DFT-LDA run on zinc blende AlN doped with 4.17% Er on the cation sites, stress-free, one quasi-random Al46Er2N48 cell (remark: the same calculation in HSE06 missed its lab check; 4f levels left out) finished: calculated bandgap energy (counting any defect levels) = 3.1 eV
HSE06 on r2SCAN+rVV10 geometries run on polar orthorhombic ZrO2 (space group 29) with cation-site Sc at 6.25% and compensating O vacancies on 1.56% of the O sublattice, clamped to the polar phase's (001) plane at +2% biaxial strain, in its own lowest orientation, one quasi-random Zr30Sc2O63 cell (remark: not checked against measurements) finished: calculated bandgap energy (counting any defect levels) = 5.0 eV